| Compound | Case | Functional | Remark | Result |
|---|---|---|---|---|
| aqueous oxidation of the Si-C bond of Si(OH)3-CH2SiH3 (a cluster model of SiC or SiCO) by H2O2 | 3 more waters included explicitly, 1 mol dm⁻³ etchant, oxidation proceeds stepwise | ωB97M-V/C-PCM//B3LYP-D4 | this method missed its lab check; in ωB97M-V/SMD it lies below a neighboring minimum, so is no barrier from that side | free energy of activation from the separated reactants to the first transition state at 25 °C (Si–O bond formation with 2 hydrogen transfers) 103.3 kJ/mol |
| gas-phase reaction SnMe3(OEt) → SnMe3(OH) + C2H4 | - | CCSD(T)//PBE0-D3(BJ) | not checked against measurements | enthalpy of reaction at 298 K 51.1 kJ/mol |
| H_i in a-InGaZnO4 | 168-atom cell, configuration 8 | DD-PBE0 + transition-state theory with r²SCAN prefactors | a learned potential made the glass; the activation energy is too high, to judge by measurements; corrected for the glass's own relaxation | activation energy Ea for diffusion of the defect with charge +1 between 100 and 400 °C 1.31 eV; log10 of the diffusion pre-exponential factor D0 in cm²/s, charge state +1, 100 to 400 °C -1.9 |
| bare (0001) face of ruthenium | dicarbonyl(cyclopentadienyl)cobalt adsorbed on a full inhibitor layer of acetylacetone (enol) (bound by Hacac → C5H7O2* + ½ H2; 2.5 per nm²), simulation cell cross-section 1.57 nm² | transition-state theory on r²SCAN+rVV10 | not checked against measurements; it binds more strongly between the inhibitors; rates may be too high at low temperature; with estimated vibrations | activation energy for molecular desorption from the Arrhenius equation at 250 °C 0.63 eV; base-10 logarithm of the Arrhenius A factor for non-dissociative desorption in s⁻¹ at 250 °C 17.2; log10 of the rate constant for non-dissociative desorption in s⁻¹ at 150 °C 9.6; log10 of the rate constant for non-dissociative desorption in s⁻¹ at 250 °C 11.1; log10 of the rate constant for non-dissociative desorption in s⁻¹ at 350 °C 12.0 |
| bare GaN(10-10) with adsorbed AlMe2Cl | non-dissociative adsorption, θ = 1.01 nm⁻² | r²SCAN+rVV10 | not checked against measurements; counts from the monomer, though the vapour can be largely dimers; at best metastable, as a reacted form is lower in r2SCAN+rVV10 | adsorption energy, defined as E(adsorbate/surface) − E(surface) − E(free adsorbate) -2.95 eV |
| SiH3(NMe2) adsorbed on bare Al(111) | coverage 0.91 per nm², intact | r²SCAN+rVV10 | this method missed its lab check | adsorption energy, defined as E(adsorbate/surface) − E(surface) − E(free adsorbate) -0.65 eV |
| 2×1-reconstructed Si(100) with both atoms of each dimer terminated by one H apiece | reaction BuSH → SBu* + H* (by S-H scission, opening one of the surface's Si-Si bonds; BuSH = butanethiol), simulation cell cross-section 1.18 nm² | r²SCAN+rVV10 | this method missed its lab check on barriers | activation energy from the adsorbed state 1.40 eV; ETS − E(separated reactants) 1.03 eV |
| amorphous SiO2 with 4.1 OH per nm² | reaction O-H* + RuCp2 → O-Ru(C5H5)* + CpH (RuCp2 = bis(cyclopentadienyl)ruthenium) at a full inhibitor layer of (dimethylamino)trimethylsilane (bound by SiMe3(NMe2) + H* → SiC3H9* + C2H7N; 2.8 per nm²), 1.45 nm² cell | ωB97M-V//r²SCAN+rVV10 | not checked against measurements; one patch of a glass that a learned potential made; the slab has a lower form | ETS − E(separated reactants) 3.40 eV; activation energy from the adsorbed state 4.04 eV; change in transition-state energy due to the inhibitor (inhibited − uninhibited, most favorable site on each) 2.59 eV; reaction energy from the separated reactants to the adsorbed products 2.49 eV; overall reaction energy, separated reactants to separated products 2.10 eV |